Simulation summary

Within PBEsol, Lu2Zr2O7(010) (No. 12) (9.2 Å thick film) is found to have an ionization potential of 6.1 eV.

Sn2GeTeSe3 (Cm) was studied in r²SCAN, where its average volume per atom equals 27 A^3/atom.

Within PET-OMat-S (machine-learned potential), MgHfZn2 (Fm-3m) is found to have a polycrystalline longitudinal elastic wave velocity vl of 4.173 km s⁻¹, an isotropic aggregate VS of 2.280 km s⁻¹ and a Debye characteristic temperature from elastic data of 291.0 K.

Within MACE-MPA-0 (machine-learned potential), Au3SnBi3 (No. 148) is found to have an average volume per atom of 27 A^3/atom.

Within r²SCAN, AuAgIn(110) (No. 107) (7.6 Å thick film) is found to have a mean density of states in a window of roughly ±0.2 eV centred on EF of 0.361 states/eV per atom.

Within HSEsol, HfGe2(0001) (No. 180) (21.0 Å thick film) (remark: doubtful: it includes the strain energy of another functional's geometry) is found to have a γ_surf of 1.9 J/m².

Within SevenNet-l3i5+D3(BJ) (machine-learned potential), Ca2MgO3 (No. 71) is found to have an average volume per atom of 12 A^3/atom.

Within PBEsol, the Bi_{Sn} defect in stannite Cu2CdSnSe4 (substituted fraction x = 1/4) is found to have an energy of substitution of 1.0 eV.

Within r²SCAN, a neutral O vacancy in K2ScRuO6 (Fm-3m) (40-atom cell, from the pure elements) (remark: doubtful) is found to have a formation energy of 1.6 eV.

Within r²SCAN, CdIn2SiAs4 (I-42m) is found to have an a-axis length of 6.013 Å and a c of 11.58 Å.

La2AsSb(11-20) (No. 194) (4.4 Å thick film) was studied in PBEsol, where its γ_surf equals 0.8 J/m².

A 2D sheet of HfTaNb2S8 (No. 12) (1-layer slab) was studied in MS0, where its mean density of states in a window of roughly ±0.2 eV centred on EF equals 0.348 states/eV per atom.

MnPO4 (No. 62) was studied in r²SCAN (remark: not the ground state), where its maximum local spin moment equals 3.432 μB.

Within PBEsol, LaScNi2Ga2(10-10) (No. 164) (11.0 Å thick film) is found to have a γ_surf of 1.8 J/m².

A (0001) slab of Fe2Co2Ge (roughly 12 angstroms thick, using the ordered phase's crystallographic axes) was studied in GAM, where its mean density of states in a window of roughly ±0.2 eV centred on EF equals 0.499 states/eV per atom, its spin polarisation near the Fermi level equals -22.16 % and its maximum local spin moment equals 3.064 μB.

Within SevenNet-l3i5 (machine-learned potential), Mg5ZnGe3O12 (No. 1) is found to have an average volume per atom of 14 A^3/atom.

A (10-10) slab of Mg3La3PdIn2 (roughly 13 angstroms thick, using the ordered phase's crystallographic axes) was studied in HSE06, where its mean density of states in a window of roughly ±0.2 eV centred on EF equals 0.853 states/eV per atom.

Within r²SCAN, Zn substituting for Ge in Y5Ge3 (P63/mcm) (1 in 12) is found to have a mean density of states in a window of roughly ±0.4 eV centred on EF of 0.576 states/eV per atom.

The Ag_{Cd} defect in RaCd2Sb2 (No. 164) (substituted fraction x = 1/12) was studied in PET-MAD-S 1.6+D3(BJ) (machine-learned potential), where its energy of substitution equals 0.6 eV.

SrNi12B6 (No. 166) was studied in LDA, where its mean density of states in a window of roughly ±0.4 eV centred on EF equals 0.503 states/eV per atom.

Within r²SCAN, beta-Ca3N2(10-10) (7.1 Å thick film) is found to have an ionization potential of 2.0 eV.

Within mBEEF, the H_{i}^{0} defect in HfPt4Se10 (No. 164) (45-atom simulation cell, with respect to the elemental phases) (remark: doubtful: it includes the strain energy of another functional's geometry) is found to have a formation energy of 1.2 eV.

Within r²SCAN, Al5InGa6O18 (No. 1) is found to have an avg. distance from Al to its 5 NNs of 1.853 Å.

NiOsAl4B4 (P4/m) was studied in PET-OMat-S (machine-learned potential), where its average volume per atom equals 10 A^3/atom.

Within r²SCAN, PdCu8 (No. 139) is found to have an E_form of 0.0 eV atom⁻¹.

Within HSEsol+SOC, a (100) slab of CaZn2AlSi (approximately 12 Å in thickness, {100}-oriented in the parent tetragonal frame, lithium in place of the outermost calcium) is found to have a vacuum work function of 4.4 eV.

The Va_{Al}^{0} defect (site 2 of 4) in Ga2Al4P3As3 (No. 6) (24-atom simulation cell, with respect to the elemental phases) was studied in PBEsol, where its formation energy equals 3.9 eV.

Hf6IrSb2 (P31m) was studied in rMGGAC, where its mean density of states in a window of roughly ±0.4 eV centred on EF equals 0.528 states/eV per atom.

Within PBEsol, In3GaAsSb3 (R3m) is found to have a B0 of 47 GPa.

Within r²SCAN, VNbO4(001) (No. 13) (10.0 Å thick film) is found to have a conduction band minimum below the vacuum level of 4.6 eV.

The Ni_{Pd} defect (next to 1 In, 6 Pd and 7 Ti) in Ti2Pd3In (No. 164) (substituted fraction x = 1/18) was studied in PBEsol, where its mean density of states in a window of roughly ±0.4 eV centred on EF equals 0.931 states/eV per atom.

Within MS0, Sc2Pd2Pb (No. 127) is found to have a mean density of states in a window of roughly ±0.4 eV centred on EF of 0.482 states/eV per atom.